Calculated properties

| Crystal | Case | Theory | Remark | Nearest-neighbour distance from the molecule's Mo to surface W [Å] |
|---|---|---|---|---|
| bare W(110) surface | dicarbonyl(methylcyclopentadienyl)(nitrosyl)molybdenum adsorbed, in-plane cell area 1.13 nm² | r2SCAN+rVV10 | a bond of the adsorbed molecule is much longer than in the gas | 2.66 |